Calculated properties

Crystal  Symmetry  Case  Method  Energy relative to the Cm order with 50% unlike pairs [meV/atom]
GaAlN2  Cm, no. 8  Cm configuration, 44% heteroatomic pairs  PBEsol  0.315